Y4Zr3O12 [P-1] by r²SCAN => electron band mass 1.59 m_e
Cs2CaCl2IBr [Cmcm] by AM05 => electron band mass 0.36 m_e